DFT results

Ni₅GeP [P4/mmm, no. 123] was studied in DFT-r2SCAN, where its interband contribution to ε_2 at 0.5 eV equals 46, its interband contribution to ε_2 at 0.75 eV equals 39, its interband contribution to ε_2 at 1 eV equals 54, its interband contribution to ε_2 at 1.25 eV equals 46, its interband contribution to ε_2 at 1.5 eV equals 36 and its interband contribution to ε_2 at 2 eV equals 18. IrPd₅Al₆ [Immm, no. 71] was studied in DFT-r2SCAN, where its interband contribution to ε_2 at 3 eV equals 7.0 and its interband contribution to ε_2 at 5 eV equals 5.3.